Computed values

Bi3GaSe6 in R3m (on the lattice of Bi3InSe6) was studied in GFN1-xTB (tight binding) (remark: without LO-TO splitting), where its highest optical phonon frequency at Γ equals 235 cm⁻¹.